DFT results

compound; case; method; remark; pre-reaction highest occupied energy level of the slab with respect to vacuum [eV]; position of the slab's lowest empty level prior to reaction, with the vacuum level set to zero [eV]
Si0.5Ge0.5(100), with OH on each dimer's Si and H on its Ge, on alternate sides of the row; etch step (*GeH)(*Si)2Si(OH) + HF(g) + H2O(g) → (*GeH)(*Si)SiF(OH) + *SiH + H2O(g) (HF breaking the Si-Si back bond, with H2O as the proton's relay), at the Si that starts bonded to O at 1.66, Si at 2.35, Si at 2.36 and Ge at 2.47 Å, whose 2.35 Å bond breaks, 1.22 nm² cell; r²SCAN+rVV10; "its k-points omit Γ, so the gap may be too wide; one random arrangement of the alloy"; -4.73; -3.24